monoclinic HfO2(-111) hydroxylated to 2.3 bridged and 2.3 terminal OH groups/nm², Hf atom (in C12H14Hf; bonded to 10 C, and to 2 O of the surface) of the adsorbed product of the step O-H* + O-Hf(MeCp)2(OMe)* → (O)2Hf(MeCp)2* + MeOH (earlier: Hf(MeCp)2Me(OMe) binds at O-H and loses Me as CH4), coverage 0.76 per nm² by r2SCAN on r2SCAN+rVV10 geometries (remark: the product may have lower forms) => Bader charge of Hf (ground state) 2.33 e, Bader charge of Hf (with the core hole, counting its charge) 2.29 e, adsorbate's gain of Bader electrons with the core hole (which overstates the charge transfer) 0.38